PBEsol run on Si8Ti3Zr (Amm2, no. 38), +0.8% axial strain in the [010] direction finished: density of states within about 0.4 eV of the Fermi level = 0.290 states/eV per atom, energy relative to the unstrained cell = 0.599 meV/atom, uniaxial stress, positive in tension = 1.766 GPa
PBEsol run on barium ferroniobate (Amm2, no. 38), magnetic ordering: ferromagnetic finished: density of states within about 0.4 eV of the Fermi level = 0.202 states/eV per atom, spin polarisation near the Fermi level = -42.55 %, largest spin moment on one atom = 3.538 μB
r²SCAN run on Hf3Ta2S6Se4 (P3m1), +2.4% biaxial strain in the (0001) plane, other dimensions held finished: density of states within about 0.4 eV of the Fermi level = 0.300 states/eV per atom
r²SCAN run on LiAg3Ir2O6 (C2/m), -3% uniaxial strain along [010] finished: density of states within about 0.4 eV of the Fermi level = 0.380 states/eV per atom, spin polarisation near the Fermi level = -66.52 %, largest spin moment on one atom = 0.627 μB
WC run on Fe3SSe2 (P-3m1, no. 164) finished: density of states within about 0.4 eV of the Fermi level = 1.125 states/eV per atom, spin polarisation near the Fermi level = -45.46 %, largest spin moment on one atom = 2.802 μB
PBEsol run on N8Nb3Ti4Zr (R3m, no. 160), at a pressure of 10 GPa finished: density of states within about 0.4 eV of the Fermi level = 0.390 states/eV per atom
PBEsol run on CHf4N5Zr2 (Cm, no. 8) finished: density of states within about 0.4 eV of the Fermi level = 0.273 states/eV per atom
r2SCAN+rVV10 run on CdI2-type FeBr2 (P-3m1) finished: density of states within about 0.4 eV of the Fermi level = 0.724 states/eV per atom, largest spin moment on one atom = 3.575 μB [lab value: ordered moment 4.4 μB (CdI2 type, for Fe, extrapolated to 0 K)]
WC run on CoNi2RuSi8 (P2/m, no. 10) finished: density of states within about 0.4 eV of the Fermi level = 0.293 states/eV per atom
r²SCAN run on Ba2Cu3O8Y (P4/mmm, no. 123), (001) biaxial strain, ε = -1% finished: density of states within about 0.4 eV of the Fermi level = 0.448 states/eV per atom, energy relative to the unstrained cell = 3.007 meV/atom, mean in-plane stress, positive in tension = -3.596 GPa
PW91 run on FeLiS2 (C2/m, no. 12), (001) biaxial strain, ε = +3% (remark: doubtful) finished: density of states within about 0.4 eV of the Fermi level = 0.723 states/eV per atom
LDA run on Hf2NbO8Ti (Cmm2, no. 35) finished: density of states within about 0.4 eV of the Fermi level = 0.463 states/eV per atom, spin polarisation near the Fermi level = 35.20 %, largest spin moment on one atom = 0.378 μB
vdW-DF-cx run on Ag2Au3In3Pd4 (P-3m1, no. 164), at a pressure of 6 GPa finished: density of states within about 0.4 eV of the Fermi level = 0.323 states/eV per atom
LAK run on N2NbTa (P2/m, no. 10), at a pressure of 12 GPa finished: density of states within about 0.4 eV of the Fermi level = 0.365 states/eV per atom
r²SCAN run on CdCuO3Sn (P4mm, no. 99) (remark: doubtful) finished: density of states within about 0.4 eV of the Fermi level = 0.234 states/eV per atom
PBEsol run on BaO9Ru3Sr2 (P4/mmm, no. 123), (100)-plane biaxial strain: +1.6%, cell clamped out of plane finished: density of states within about 0.4 eV of the Fermi level = 0.584 states/eV per atom, spin polarisation near the Fermi level = -0.23 %, largest spin moment on one atom = 1.395 μB, energy relative to the unstrained cell = 6.715 meV/atom, mean in-plane stress, positive in tension = 5.569 GPa
PBEsol run on MoNbO8Ti2 (C2/m, no. 12), at a pressure of 4 GPa finished: density of states within about 0.4 eV of the Fermi level = 0.441 states/eV per atom, spin polarisation near the Fermi level = 18.53 %, largest spin moment on one atom = 0.584 μB
optB86b-vdW run on La7Pt3 (P6_3mc, no. 186) finished: density of states within about 0.4 eV of the Fermi level = 1.191 states/eV per atom
PBE run on BaO8P2W (C2/m, no. 12) (remark: doubtful) finished: density of states within about 0.4 eV of the Fermi level = 0.508 states/eV per atom
LDA run on Cd3MgO6Sn2 (P4mm, no. 99) (remark: doubtful) finished: density of states within about 0.4 eV of the Fermi level = 0.080 states/eV per atom
PBE run on NbMn2Al (Fm-3m), no spin finished: density of states within about 0.4 eV of the Fermi level = 1.331 states/eV per atom, energy relative to the ferromagnetic start = 115.2 meV per Mn atom
PBEsol+SOC run on Hf2Si8Ti3Zr3 (Pmm2, no. 25) finished: density of states within about 0.4 eV of the Fermi level = 0.534 states/eV per atom
PBEsol run on MnO2Zn (P3m1, no. 156), non-spin-polarized finished: density of states within about 0.4 eV of the Fermi level = 0.800 states/eV per atom
r2SCAN+D3(BJ) run on alpha-elemental bismuth finished: density of states within about 0.4 eV of the Fermi level = 0.145 states/eV per atom
PBE run on HfMo2N6Ti2Zr (Pm, no. 6), (001) biaxial strain, ε = +1% finished: density of states within about 0.4 eV of the Fermi level = 0.364 states/eV per atom, energy relative to the unstrained cell = 2.711 meV/atom, mean in-plane stress, positive in tension = 4.207 GPa
PBE+D3(BJ) run on LiTa2O5 (Pmmn) finished: density of states within about 0.4 eV of the Fermi level = 0.127 states/eV per atom
r²SCAN run on Cu3O12Sn4 (Im-3, no. 204) finished: density of states within about 0.4 eV of the Fermi level = 0.228 states/eV per atom, spin polarisation near the Fermi level = 88.90 %, largest spin moment on one atom = 0.227 μB
LDA run on I4LiV, 2D sheet (remark: not the ground state; doubtful) finished: density of states within about 0.4 eV of the Fermi level = 0.600 states/eV per atom
r²SCAN run on Zr5Nb2N7 (C2/m) finished: density of states within about 0.4 eV of the Fermi level = 0.286 states/eV per atom
PBE+D3(BJ) run on S3Sn2Te (P3m1, no. 156), (0001) biaxial strain, ε = +2.4% finished: density of states within about 0.4 eV of the Fermi level = 0.244 states/eV per atom, energy relative to the unstrained cell = 9.373 meV/atom, mean in-plane stress, positive in tension = 2.562 GPa
PBEsol run on C2GeSn3 (P6_3mc, no. 186) finished: density of states within about 0.4 eV of the Fermi level = 0.196 states/eV per atom
PBEsol run on N3NbZr2 (Cmmm, no. 65) finished: density of states within about 0.4 eV of the Fermi level = 0.412 states/eV per atom